r2SCAN+rVV10 predicts that trifluoroacetylacetone (enol) adsorbed on Si(111), with one H on each top Si atom (coverage 0.87 per nm², intact) (remark: at best metastable, as a reacted form is lower in r2SCAN+rVV10) has a shortest adsorbate-surface C(ads)···H(surf) contact (non-bonded) of 2.79 Å.